DFT results

Formula	Symmetry	Method	Largest local moment [Bohr magnetons]	Saturation magnetisation μ_0M_s [T]	min(E_non-FM) − E_FM [meV per magnetic atom]
iron rhodium oxide (Fe5Rh3O12)	#1	r2SCAN+U	3.91	0.84	-86